## BaCrSe2F in P21/m, 300 K
DFT-r2SCAN results
κ_L: 2.6 W m⁻¹ K⁻¹
isotopically pure κ_ph: 2.6 W m⁻¹ K⁻¹
polycrystalline lattice thermal conductivity (100 nm grain size): 1.9 W m⁻¹ K⁻¹
phonon thermal diffusivity: 1.5 mm²/s
C_V: 1.68 MJ/(m³ K)
heat-capacity-weighted anharmonic linewidth (% of frequency): 2.0

## Ca6N2Se3 in R-3c, 600 K
DFT-r2SCAN results
κ_L: 1.5 W m⁻¹ K⁻¹
isotopically pure κ_ph: 1.5 W m⁻¹ K⁻¹
polycrystalline lattice thermal conductivity (100 nm grain size): 1.3 W m⁻¹ K⁻¹
phonon thermal diffusivity: 0.79 mm²/s
C_V: 1.85 MJ/(m³ K)
heat-capacity-weighted anharmonic linewidth (% of frequency): 6.3

## La3CoInS7 in P63, 300 K
DFT-r2SCAN results
lattice contribution to the thermal conductivity parallel to a: 0.87 W m⁻¹ K⁻¹
lattice thermal conductivity κ_l in the b direction: 0.87 W m⁻¹ K⁻¹
lattice thermal conductivity along [001]: 1.4 W m⁻¹ K⁻¹

## SrGa2Si2O8 in P21/c, at 600 K
DFT-r2SCAN results
lattice contribution to the thermal conductivity parallel to a: 1.7 W m⁻¹ K⁻¹
lattice thermal conductivity κ_l in the b direction: 1.6 W m⁻¹ K⁻¹
lattice thermal conductivity along [001]: 1.9 W m⁻¹ K⁻¹

## alpha-BP3N6, 600 K
DFT-r2SCAN results
lattice contribution to the thermal conductivity parallel to a: 30 W m⁻¹ K⁻¹
lattice thermal conductivity κ_l in the b direction: 31 W m⁻¹ K⁻¹
lattice thermal conductivity along [001]: 27 W m⁻¹ K⁻¹

## LaSiP3 in P21/c, at 600 K
DFT-r2SCAN results
κ_L: 2.1 W m⁻¹ K⁻¹
isotopically pure κ_ph: 2.1 W m⁻¹ K⁻¹
polycrystalline lattice thermal conductivity (100 nm grain size): 1.5 W m⁻¹ K⁻¹
phonon thermal diffusivity: 1.2 mm²/s
C_V: 1.80 MJ/(m³ K)
heat-capacity-weighted anharmonic linewidth (% of frequency): 2.5

## BaCaMgAs2 in Cmc21, 600 K
r²SCAN+rVV10 results
κ_L: 1.2 W m⁻¹ K⁻¹
isotopically pure κ_ph: 1.2 W m⁻¹ K⁻¹
polycrystalline lattice thermal conductivity (100 nm grain size): 0.94 W m⁻¹ K⁻¹
phonon thermal diffusivity: 0.79 mm²/s
C_V: 1.46 MJ/(m³ K)
heat-capacity-weighted anharmonic linewidth (% of frequency): 3.3

## BaSr2CrO5 in I4/mcm, 300 K
r²SCAN+U results
κ_L: 1.7 W m⁻¹ K⁻¹
isotopically pure κ_ph: 1.7 W m⁻¹ K⁻¹
polycrystalline lattice thermal conductivity (100 nm grain size): 1.6 W m⁻¹ K⁻¹
phonon thermal diffusivity: 0.78 mm²/s
C_V: 2.25 MJ/(m³ K)
heat-capacity-weighted anharmonic linewidth (% of frequency): 4.5